EAM (force field) predicts that Mg3WPt12 in P4/mmm, no. 123 (remark: without LO-TO splitting) has a highest Γ-point phonon frequency of 379 cm^-1. r2SCAN predicts that Mg3BN3 in P4/mmm (+0.75% biaxial strain in the (100) plane) (remark: without LO-TO splitting) has a highest Γ-point phonon frequency of 1765 cm^-1. PET-OMat-S (machine-learned potential) predicts that BaZnBiSb in I4/mmm, no. 139 (remark: without LO-TO splitting) has a highest Γ-point phonon frequency of 160 cm^-1. PBEsol gives Ge2STe in R3m, no. 160 (+1.5% (0001) biaxial strain, out-of-plane dimension fixed) (remark: without LO-TO splitting) a highest Γ-point phonon frequency of 202 cm^-1. PBEsol gives RbPbP in P63mc, no. 186 (remark: without LO-TO splitting) a highest Γ-point phonon frequency of 273 cm^-1. MACE-MPA-0 (machine-learned potential) predicts that Ta2Nb3Pd in Cmmm, no. 65 (remark: without LO-TO splitting) has a highest Γ-point phonon frequency of 183 cm^-1. MACE-MPA-0 (machine-learned potential) gives Zr3Se in Cmcm, no. 63 (remark: without LO-TO splitting) a highest Γ-point phonon frequency of 190 cm^-1. SevenNet-l3i5 (machine-learned potential) predicts that Mn2O3 in R-3 (-3% biaxial strain in the (0001) plane, other dimensions held) (remark: doubtful; without LO-TO splitting) has a highest Γ-point phonon frequency of 634 cm^-1. MACE-MPA-0 (machine-learned potential) predicts that SnSi6CGe6 in R3m, no. 160 (remark: without LO-TO splitting) has a highest Γ-point phonon frequency of 536 cm^-1. SevenNet-l3i5 (machine-learned potential) predicts that RuSbP in Pmn21, no. 31 (remark: without LO-TO splitting) has a highest Γ-point phonon frequency of 394 cm^-1. PET-MAD-S 1.6 (machine-learned potential) gives PtAgCuAl in Pmmm, no. 47 (remark: without LO-TO splitting) a highest Γ-point phonon frequency of 245 cm^-1. PET-OMAD-S (machine-learned potential) gives Rb3K2AuSb2 in R-3m, no. 166 (remark: without LO-TO splitting) a highest Γ-point phonon frequency of 165 cm^-1. PET-OMat-S (machine-learned potential) predicts that Y6P3As2Bi in C2/m, no. 12 (remark: without LO-TO splitting) has a highest Γ-point phonon frequency of 281 cm^-1. PET-OMat-S (machine-learned potential) gives BeTl2PbTe4 in Fmm2, no. 42 (remark: without LO-TO splitting) a highest Γ-point phonon frequency of 395 cm^-1. SevenNet-l3i5 (machine-learned potential) predicts that Pt5Ag in Cmmm, no. 65 (remark: without LO-TO splitting) has a highest Γ-point phonon frequency of 173 cm^-1. rVV10 gives C6Al2Cl10N2S4 in P-1, no. 2 (under an applied pressure of 2 GPa) (remark: without LO-TO splitting) a highest Γ-point phonon frequency of 1505 cm^-1. SevenNet-l3i5 (machine-learned potential) gives BaSrMgGa2P4 in Cm, no. 8 (remark: without LO-TO splitting) a highest Γ-point phonon frequency of 311 cm^-1. PET-OMat-S (machine-learned potential) predicts that ScInGaTiO6 in R3, no. 146 (remark: without LO-TO splitting) has a highest Γ-point phonon frequency of 561 cm^-1. PET-MAD-S 1.6 (machine-learned potential) gives Hf3Pd2In3 in P-62m, no. 189 (remark: without LO-TO splitting) a highest Γ-point phonon frequency of 172 cm^-1. PBEsol gives CdHg4Se5 in I-4, no. 82 (remark: without LO-TO splitting) a highest Γ-point phonon frequency of 184 cm^-1. PET-OMat-S (machine-learned potential) predicts that molybdenum tetraboride in Immm, no. 71 (remark: without LO-TO splitting) has a highest Γ-point phonon frequency of 824 cm^-1. PBEsol gives Cs2BaZn2S4 in C2/m, no. 12 (remark: without LO-TO splitting) a highest Γ-point phonon frequency of 315 cm^-1. SevenNet-l3i5 (machine-learned potential) predicts that BaCo2Ga5 in Immm (remark: without LO-TO splitting) has a highest Γ-point phonon frequency of 290 cm^-1. r2SCAN gives Hf3ZrO8 in Amm2, no. 38 (ε_biax = +1% in the (001) plane) (remark: without LO-TO splitting) a highest Γ-point phonon frequency of 677 cm^-1. MACE-MPA-0 (machine-learned potential) gives Ag3AuZn2O8 in P-1, no. 2 (remark: without LO-TO splitting) a highest Γ-point phonon frequency of 551 cm^-1. r2SCAN gives In4NP2As in Pm, no. 6 (remark: without LO-TO splitting) a highest Γ-point phonon frequency of 489 cm^-1. MACE-MPA-0 (machine-learned potential) predicts that Al5NAs2Sb2 in R3m, no. 160 (remark: without LO-TO splitting) has a highest Γ-point phonon frequency of 648 cm^-1. PET-OMat-S (machine-learned potential) gives TiNb3Co7Pt in R3m, no. 160 (remark: without LO-TO splitting) a highest Γ-point phonon frequency of 363 cm^-1. MACE-MPA-0 (machine-learned potential) predicts that CuInSnTe4 in Imma, no. 74 (remark: without LO-TO splitting) has a highest Γ-point phonon frequency of 153 cm^-1. PBEsol predicts that MgCo2B2 in I4/mmm, no. 139 (remark: without LO-TO splitting) has a highest Γ-point phonon frequency of 576 cm^-1. SevenNet-l3i5 (machine-learned potential) gives Cd7HgS7Se in R3m (remark: without LO-TO splitting) a highest Γ-point phonon frequency of 271 cm^-1. PET-OMat-S+D3(BJ) (machine-learned potential) gives carbon ditelluride in Pnma, no. 62 (remark: without LO-TO splitting) a highest Γ-point phonon frequency of 1083 cm^-1.